Na2Co3Fe3Se6 [P3]
functional: r2SCAN meta-GGA
magnetic moment: 0.07 μB per atom

AsSeF [Pmn21]
functional: HSE06 hybrid DFT
calculated E_g (direct): 2.79 eV
calculated band gap including spin-orbit coupling: 2.55 eV

Zn3Pd4Ti [P21]
functional: r2SCAN meta-GGA
calculated bandgap energy: 0.00 eV

WYSbO6 [P2/c]
functional: r2SCAN meta-GGA
E_f: -2.57 eV per atom

Sc2Ge2O7 [Fd-3m]
functional: r2SCAN meta-GGA
E_f: -2.77 eV per atom

Sc5Pd7K5Te19 [P3m1]
functional: GGA-PBEsol
atomic volume: 27.2 Å³/atom

Ga12O17 [P63mc]
functional: r2SCAN meta-GGA
mass density: 5.26 g cm⁻³
energy above the convex hull of competing phases: 67 meV atom⁻¹
atomisation energy per atom: 4.77 eV per atom

Ni3Hf2 [Cmcm]
functional: r2SCAN meta-GGA
mass density: 12.15 g cm⁻³
energy above the convex hull of competing phases: 75 meV atom⁻¹
atomisation energy per atom: 5.79 eV per atom
total DOS at the Fermi energy: 0.48 per eV per atom